{"formula": "Ta5VN10", "sg": "#38", "xc": "DFT-PBEsol", "remark": "doubtful: the cell and its end members may not have kept one structure", "ΔH_mix relative to Ta3N5 (Cmcm) and V3N5 (Cmcm) [meV per atom]": 38.42}